| Formula | Theory | Remark | Result |
|---|---|---|---|
| isolated Ru adatom on Cu(111) whose top layer contains Si at a fraction of 1/4 | r2SCAN+rVV10 | not checked against measurements; a lower route may have been missed; functionals disagree on its spin; the added element's arrangement is assumed | activation energy for adatom hopping along the easiest direction 0.961 eV; activation barrier for atomic exchange between the adatom and the surface layer 0.944 eV |
| isolated Cu adatom on Ru(10-10) | GGA-PBEsol | the same calculation in r2SCAN+rVV10 missed its lab check on barriers | activation energy for adatom hopping along the easiest direction 0.299 eV; hopping diffusion barrier along the second easiest direction 0.846 eV |